First-principles data

We ran DFT-r2SCAN on an O atom (bonded to 2 In and 1 Ga; 3.24 Å from the defect) at an O vacancy holding one H (charge +1; as H on metal; the missing O was bonded to 2 In and 1 Ga; nearest metals In at 2.1 Å, In at 2.2 Å, Ga at 2.9 Å, Zn at 3.8 Å and Zn at 4.1 Å) in amorphous InGaZnO4 of low density (5.53 g/cm³) (remark: not checked against measurements; a learned potential made the glass; without the cell's charged background, about 0.2 eV higher per unit of positive charge; with the core hole its sign may differ) and found that its initial-state ΔBE(O 1s) vs. the O mean in the defect-free film is -0.28 eV and its O 1s binding energy shift in the initial-state approximation, relative to the same atom without the defect is 0.00 eV.